Calculated properties

Cs2Ge2O3 (space group R-3m) by HSE06 -> calculated bandgap 1.9 eV
Ca2MgN2 (space group Pbcn) by r2SCAN -> atomic volume 15 Å^3/atom
NaSnAsTe (space group P3m1) by r2SCAN -> D_calc 4.64 g/cm³, cohesive energy per atom 2.71 eV atom⁻¹, density of states at the Fermi level 0.301 per eV per atom
CdGeO3 (space group C2/c) by a calculation of effective masses (r2SCAN on HSE06's structure, without spin-orbit coupling) -> ⟨m_h*⟩ 2.95 mₑ, electron density-of-states effective mass 0.29 mₑ, lightest principal electron mass 0.26 mₑ, maximum directional electron effective mass 0.31 mₑ, energy separation to the next conduction band at the CBM 3.41 eV, hole DOS mass 4.46 mₑ
Th2Ir3Al9 (space group Cmcm) by r2SCAN, quasi-harmonic to first order -> r²SCAN orientation-averaged coefficient of linear thermal expansion at 300 K 8.0 10⁻⁶/K, mean α_L (r²SCAN, 300–1000 K) 8.7 10⁻⁶/K, r2SCAN Grüneisen parameter γ at 300 K 1.61, r2SCAN thermal pressure coefficient at 300 K 3.46 MPa/K
CuNi2O4 (space group Cmmm) by r2SCAN -> D_calc 6.07 g/cm³, energy relative to competing phases 179 meV atom⁻¹, cohesive energy per atom 4.34 eV atom⁻¹, density of states at the Fermi level 0.29 per eV per atom
Zr5Si3O (space group P6_3/mcm) by r2SCAN -> net spin moment 0.0 μB/atom
InSe (space group R3m) by HSE06+D3 -> net spin moment 0.0 μB/atom
Ga2SiF6 (space group Fm-3m) by the Bethe-Salpeter equation (on r2SCAN's bands) -> E_b^BSE (lowest singlet exciton) 0.844 eV, energy of the first bright exciton relative to the lowest singlet exciton 0.000 meV, total oscillator strength of the first bright excitonic transition 13.49 per nm³, oscillator strength of the first bright exciton along its strongest polarization direction 13.5 per nm³, energy of the lowest singlet exciton relative to the lowest triplet 1541.6 meV
ordered Ba0.25Ca0.75Te (space group P6_3/mmc) by HSE06 -> calculated bandgap 2.1 eV
TaPt2 (space group Immm) by r2SCAN -> ΔE_f -0.8 eV atom⁻¹
gallium monoarsenide by r2SCAN+rVV10 -> net spin moment 0.0 μB/atom
Rb3SnBiH2 (space group R3m) by r2SCAN with spin-orbit coupling -> r²SCAN single-axis weight of the spin polarisation at the bottom of the conduction band 50 %, r²SCAN spin-splitting energy ΔE at the CBM 20 meV, spin splitting at the top of the valence band with the r2SCAN meta-GGA 0.000 meV, Rashba coupling strength α_R at the bottom of the conduction band in r2SCAN 1.41 eV Å, Rashba parameter at the VBM (r2SCAN) 0.01 eV Å
Li2Nb3Si4 (space group Amm2) by r2SCAN -> net spin moment 0.0 μB/atom
sodium iodide (space group F-43m) by r2SCAN -> optical permittivity ε_opt 2.54 [lab value: NaI (Fm-3m): electronic permittivity 2.96]
Y6RuI10 (space group P-1) by r2SCAN+rVV10 -> atomic volume 37 Å^3/atom